Computed values

ordered GaP$_{0.5}$As$_{0.375}$Sb$_{0.125}$ in P3m1, -1% uniaxial strain along [11-20] by GFN1-xTB (tight binding) => energy relative to the unstrained structure 0.584 meV per atom, uniaxial stress σ (positive in tension) -0.846 GPa